At the r2SCAN-D4/SMD//B3LYP-D4 level, the aqueous cleavage of the Si-O bond of C6H18O3Si3 (SMILES C[Si]1(C)O[Si](C)(C)[O:2][Si:1](C)(C)O1, between its mapped atoms) by OH⁻ (3 further explicit waters, etchant at 1 mol/L, associative path) (remark: this method missed its lab check) shows a Gibbs energy barrier at 25 °C (largest rise from the reactants or any minimum reached first) of 67.7 kJ/mol and a log10 of the Eyring rate per bond in s⁻¹ (25 °C, 1 mol/L of etchant) of 0.9.
At the LC-ωPBE-D3(BJ)/SMD//B3LYP-D4 level, the Ti(OH)3-NH2 + H2O2 reaction (aq, Ti–N cleavage, O–O retained, cluster model of oxidized Ti nitride surface) (3 further explicit waters, etchant at 1 mol/L, a path on which the metal first binds the new group) (remark: this method missed its lab check; the metal has fewer neighbors than in many solids, so may react far more easily than its film; the metal may hold too few waters; ωB97M-V's barriers on metals are below measured ones) shows a Gibbs energy barrier at 25 °C (largest rise from the reactants or any minimum reached first) of 53.2 kJ/mol and a log10 of the Eyring rate per bond in s⁻¹ (25 °C, 1 mol/L of etchant) of 3.5.